DFT results

* TaMnO₄ (space group C2/m): r2SCAN+U mean spins with what they induce (Mn) 4 μB